PBEsol run on zirconium titanium niobium nitride ZrTi2NbN4 [R3m], (11-20)-oriented surface, 6.1 Å thick film finished: surface energy γ = 2.76 J/m²
PBEsol run on thortveitite-type Lu2Si2O7(1 1 0) surface, 15.9 Å thick film finished: surface energy γ = 1.07 J/m²
MACE-MPA-0 (machine-learned potential) run on Ga2Al2P3As(0 1 0) surface [Cm], 9.8 Å thick film finished: surface energy γ = 0.67 J/m²
PET-MAD-S 1.6 (machine-learned potential) run on GaAl2P2As(0 1 0) surface [Imm2], 17.8 Å thick film finished: surface energy γ = 1.03 J/m²
PBEsol run on WGeSi(1 0 0) surface [I4mm], 9.8 Å thick film finished: surface energy γ = 2.58 J/m²
PBEsol run on zirconium platinum silicide ZrPtSi2 [Pmn21], (1 0 0)-oriented surface, 8.1 Å thick film finished: surface energy γ = 1.38 J/m²
PBE run on copper oxide CuO [P42/mmc], (1 0 1)-oriented surface, 5.1 Å thick film finished: surface energy γ = 0.45 J/m²
LDA run on scandium zinc aluminum oxide ScZnAlO4 [R3m], (11-20)-oriented surface, 6.4 Å thick film finished: surface energy γ = 1.41 J/m²
PBE run on orthorhombic ZnSiN2(1 0 0) surface, 10.6 Å thick film finished: surface energy γ = 1.83 J/m²
WC run on titanium vanadium oxide TiVO4 [P-421m], (1 0 0)-oriented surface, 9.1 Å thick film (remark: doubtful: it includes the strain energy of another functional's geometry) finished: surface energy γ = 0.82 J/m²
r2SCAN run on Mn3Sn [P63/mmc], (0001) surface, 8.5 Å film (remark: doubtful: it includes the strain energy of another functional's geometry) finished: surface energy γ = 0.94 J/m²
PBE run on gamma-TiCu [P4/nmm], (100) surface, 9.4 Å film finished: surface energy γ = 2.00 J/m²
PET-OMAD-S (machine-learned potential) run on SnGe4SeTe4(11-20) surface [R3m], 8.4 Å thick film finished: surface energy γ = 0.30 J/m²
PET-MAD-S 1.6 (machine-learned potential) run on SiTe2 [I-42d], (110) surface, 11.1 Å film finished: surface energy γ = 0.44 J/m²
MACE-MPA-0 (machine-learned potential) run on HfTiGe2Si2 [F222], (110) surface, 6.5 Å film finished: surface energy γ = 1.51 J/m²
r2SCAN run on IrO2 [Pa-3], (110) surface, 3.4 Å film finished: surface energy γ = 2.01 J/m²
WC run on NbSb2 [C2/m], (010) surface, 5.4 Å film (remark: doubtful: it includes the strain energy of another functional's geometry) finished: surface energy γ = 1.45 J/m²
MACE-MPA-0+D3(BJ) (machine-learned potential) run on hafnium carbide HfC [P63mc], (11-20)-oriented surface, 7.6 Å thick film finished: surface energy γ = 1.00 J/m² [experiment: HfC (phase not stated): mean surface energy = 2.13 J/m² (1723 K, multiphase equilibrium)]
PBE run on IrCo3 [Cmc21], (110) surface, 13.1 Å film finished: surface energy γ = 2.67 J/m²
PBE run on iridium cobalt silicide IrCoSi2 [P21], (0 0 1)-oriented surface, 13.9 Å thick film finished: surface energy γ = 1.47 J/m²
revPBE run on ordered Cd0.5Zn0.5S(11-20) surface [P3m1], 9.8 Å thick film (remark: doubtful: it includes the strain energy of another functional's geometry) finished: surface energy γ = 0.25 J/m²
PBEsol run on N-melilite La2Si3N4O3(1 0 0) surface, 11.7 Å thick film finished: surface energy γ = 2.29 J/m²
PBE run on cobalt copper silicide CoCuSi2 [Pmn21], (1 0 0)-oriented surface, 5.1 Å thick film finished: surface energy γ = 1.61 J/m²
PBEsol run on aluminum oxide Al2O3 [R3m], (11-20)-oriented surface, 9.1 Å thick film finished: surface energy γ = 1.62 J/m² [experiment: Al2O3 (phase not stated): mean surface energy = 0.905 J/m² (face)]